DFT results

crystal, functional, result
Σ43 (335)[1-10] symmetric tilt grain boundary in rock-salt TaC, r2SCAN, shortest C-C distance 1.54 Å; shortest C-Ta distance 2.09 Å; shortest Ta-Ta distance 2.69 Å
Σ3 (111)[1-10] symmetric tilt grain boundary in diamond-cubic C, r2SCAN, shortest C-C distance 1.54 Å